NiPd3S4 (P42/m) was studied in DFT (r2SCAN), where its formation enthalpy equals -0.5 eV per atom.